formula & space group & method & result \\
\hline
cubic GdNi$_2$O$_4$ (gadolinium nickel oxide) & Fd-3m & r2SCAN+U & principal component of the electric field gradient at the gadolinium site 0.00 ×10²¹ V/m²; principal component of the electric field gradient at the nickel site -0.67 ×10²¹ V/m²; EFG asymmetry (Ni) 0.00; magnitude of the Ni quadrupole coupling constant 2.63 MHz; position of the highest-frequency peak in the nickel NQR spectrum 1.32 MHz; principal component of the electric field gradient at the oxygen site -6.06 ×10²¹ V/m² \\
YPaN2Te & I4mm & r2SCAN & ab-plane effective electron mass 3.1 m0; electron effective mass along c 1.7 m0 \\
orthorhombic Cu$_3$GeS$_2$Se$_2$ & Fmm2 & r2SCAN & average partial charge on copper by Bader partitioning 0.53 e; average partial charge on germanium by Bader partitioning 1.13 e; average partial charge on selenium by Bader partitioning -0.57 e; average partial charge on sulfur by Bader partitioning -0.79 e \\
monoclinic GdLu$_3$S$_6$ (gadolinium lutetium sulfide) & P2$_1$/m & r2SCAN & saturation magnetisation μ_0M_s 0.37 T \\
tetragonal FNa$_5$O$_{16}$Si$_4$Tm$_4$ & I-4 & r2SCAN & thulium 5d occupation number per atom 1.2; thulium 5d band centre (filled states only, valence band top at zero) -2.81 eV; silicon 3p occupation number per atom 0.9; silicon 3p band centre (filled states only, valence band top at zero) -3.62 eV; oxygen 2p occupation number per atom 5.1; oxygen 2p band centre (filled states only, valence band top at zero) -2.01 eV \\
Ni2RhGa & P4/mmm & r2SCAN & principal component of the electric field gradient at the nickel site 1.98 ×10²¹ V/m²; EFG asymmetry (Ni) 0.29; magnitude of the Ni quadrupole coupling constant 7.75 MHz; position of the highest-frequency peak in the nickel NQR spectrum 3.93 MHz; principal component of the electric field gradient at the rhodium site -6.15 ×10²¹ V/m²; EFG asymmetry (Rh) 0.00 \\
orthorhombic CsCdAlSb$_2$ (cesium cadmium aluminum antimonide) & Cmme & r2SCAN+rVV10 & magnitude of the Sb quadrupole coupling constant 149 MHz; position of the highest-frequency peak in the antimony NQR spectrum 44.5 MHz \\
monoclinic Mg$_4$Ag$_5$Ga$_2$ intermetallic & C2/m & r2SCAN & absorptive part of the interband relative permittivity at 0.5 eV 111; absorptive part of the interband relative permittivity at 0.75 eV 65; absorptive part of the interband relative permittivity at 1 eV 43; absorptive part of the interband relative permittivity at 1.25 eV 28; absorptive part of the interband relative permittivity at 1.5 eV 24; absorptive part of the interband relative permittivity at 2 eV 20 \\
triclinic Ba$_2$B$_2$O$_5$ (barium pyroborate) & P-1 & r2SCAN & elastic constant C$_{11}$ 103 GPa; elastic constant C$_{12}$ 54.0 GPa; elastic constant C$_{13}$ 65.2 GPa; elastic constant C$_{22}$ 65.9 GPa; elastic constant C$_{23}$ 42.6 GPa; elastic constant C$_{33}$ 101 GPa \\
tetragonal Sc$_3$Pd$_4$Al intermetallic & I4/mmm & r2SCAN & principal component of the electric field gradient at the palladium site 3.43 ×10²¹ V/m²; EFG asymmetry (Pd) 0.60; magnitude of the Pd quadrupole coupling constant 54.7 MHz; position of the highest-frequency peak in the palladium NQR spectrum 15.5 MHz; principal component of the electric field gradient at the aluminum site 0.18 ×10²¹ V/m²; EFG asymmetry (Al) 0.00 \\
MnSb4S7 & C2/m & r2SCAN+rVV10 & elastic constant C$_{46}$ -1.9 GPa \\
orthorhombic Cu$_3$Zn$_5$ intermetallic & Cmmm & r2SCAN & reflectance dip wavelength 620 nm; dip reflectivity R$_{dip}$ 37 % \\